First-principles data

Within r²SCAN+U, monoclinic Pu3CeK4O12 [C2/m, monoclinic] is found to have a number of electrons in occupied 6d states per Pu atom of 1.6, a plutonium 6d band centre (filled states only, valence band top at zero) of -3.29 eV, a number of electrons in occupied 5f states per Pu atom of 4.6, a plutonium 5f band centre (filled states only, valence band top at zero) of -1.96 eV, a number of electrons in occupied 2p states per O atom of 4.7 and an oxygen 2p band centre (filled states only, valence band top at zero) of -2.35 eV.

Within r²SCAN+U, monoclinic NpNaP2O7 [C2, monoclinic] is found to have a mean atomic volume of 14.1 Å³ per atom.

Within DFT (r2SCAN), α-OsP4 is found to have an elastic constant C11 of 292 GPa, an elastic constant C12 of 107 GPa, an elastic constant C13 of 118 GPa, an elastic constant C22 of 302 GPa, an elastic constant C23 of 112 GPa and an elastic constant C33 of 325 GPa.

Within r²SCAN+rVV10, hexagonal Ge2Sb2Te5 is found to have an imaginary part of the interband dielectric function at 3 eV of 13 and an imaginary part of the interband dielectric function at 5 eV of 4.3.

Within DFT (r2SCAN), HfZrCo2 [Cmcm] is found to have a N(EF) of 0.45 per eV per atom.

C16H24CoN2O14S2 [P-1] was studied in r²SCAN+rVV10, where its ΔE to next VB (same spin) equals 0.10 eV and its absolute energy difference between the majority- and minority-spin VBMs equals 0.59 eV.

Within DFT (r2SCAN), monoclinic YTlK2O4 [P2/m, monoclinic] is found to have a Bader volume averaged over K sites of 18.1 Å³, a Bader volume averaged over Tl sites of 16.8 Å³, a Bader volume averaged over Y sites of 12.6 Å³ and a Bader volume averaged over O sites of 15.3 Å³.

Within DFT (r2SCAN), cubic Co10VB3 [Fm-3m, cubic] is found to have a site-resolved magnetic moment (V) of -0.83 Bohr magnetons and a site-resolved magnetic moment (B) of -0.09 Bohr magnetons.